Simulation summary

a Si₂Ge≡Si• centre near the interface of SiO2 on Si0.5Ge0.5(001) pseudomorphically strained to Si (0.8 Å into the Si0.5Ge0.5 from interface 2, total charge 0, reaction: Si-H + HF → Si-F + H2) was studied in RPBE (remark: one path at one site in one model; the reactants have a lower arrangement; not checked against measurements), where its forward energy barrier equals 1.27 eV and its ΔE_rxn equals -0.28 eV.
wet-etch cleavage of the Si–As linkage in SiF3–AsH2 by HF2⁻ in aqueous solution, a cluster model for arsenic-doped silicon (3 additional explicit water molecules, 1 M etchant, associative mechanism) was studied in ωB97M-V/SMD//B3LYP-D4 (remark: this method missed its lab check; rough, as its top isn't a saddle), where its gas-phase electronic energy component of the Gibbs free energy of activation at 25 °C equals -24.0 kJ mol⁻¹, its continuum solvation contribution to the Gibbs energy of activation at 25 °C equals 4.4 kJ mol⁻¹, its zero-point correction to the Gibbs free energy barrier at 25 °C equals 3.5 kJ mol⁻¹, its thermal enthalpy part of the Gibbs energy barrier at 25 °C equals 2.4 kJ mol⁻¹ and its entropic contribution (−TΔS‡) to the Gibbs free energy of activation at 25 °C equals 46.0 kJ mol⁻¹.
a single Ge adatom on bare CoSi2(111), ending in a Si-Co-Si trilayer was studied in transition-state theory on r²SCAN+rVV10 (remark: this method missed its lab check on barriers), where its hopping rate per path in the easiest direction at 25 °C equals 62 s⁻¹, its hopping rate per path in the easiest direction at 100 °C equals 8400 s⁻¹, its hopping rate per path in the easiest direction at 250 °C equals 2.2e+06 s⁻¹ and its hopping rate per path in the easiest direction at 400 °C equals 5e+07 s⁻¹.
an oxygen vacancy with H added, close to the interface between Al2O3 and Ga-terminated GaAs(001) (0.1 Å into the amorphous Al2O3 from interface 1, the upper cation-terminated (001) face of GaAs against Al2O3) was studied in HISS (remark: one site in one model; not checked against measurements), where its H binding energy at fixed charge state q = -1 (free-atom reference, positive = bound) equals 3.25 eV.